crystal	space group	case	method	remark	substitution energy E_sub [eV]
WSiC2	P63mc	Bi substituting for Si, 1 in 8	DFT (PBE)	-	3.74
cubic Ag2O	Pn-3m	F substituting for O, 1 in 8	vdW-DF-cx	doubtful	-0.19
sulvanite-type TaCu3S4	-	copper-site nickel, 1 in 12	PET-OMat-S (machine-learned potential)	-	0.35
alpha-SnO	-	tin-site indium, 1 in 16	DFT (LDA)	doubtful: it includes the strain energy of another functional's geometry	0.29
V3CN2	P-3m1	carbon-site boron, 1 in 4	DFT (PBE)	-	0.31
2H-AlP	-	aluminum-site gallium, 1 in 18	MACE-MPA-0 (machine-learned potential)	-	0.43
Rb3As	P6_3/mmc	arsenic-site silicon, 1 in 6	SevenNet-0 (machine-learned potential)	-	2.18
Cu2BaAs2	I4/mmm	copper-site nickel, 1 in 10	DFT (LDA)	doubtful: it includes the strain energy of another functional's geometry	-0.37
InAl3C3	P-6m2	Tl substituting for In, 1 in 4	DFT (r2SCAN)	doubtful: it includes the strain energy of another functional's geometry	0.55
PdPtSi	C2/m	palladium-site indium, 1 in 8	LAK	doubtful: it includes the strain energy of another functional's geometry	2.01
ordered Ge0.25Si0.75O2	Cmmm	oxygen-site phosphorus (site 1 of 3), 1 in 16	DFT (PBEsol)	-	8.72
ordered W0.5Mo0.5S2	P-6m2	tungsten-site indium, 1 in 4	PBE+D3(BJ)	-	5.38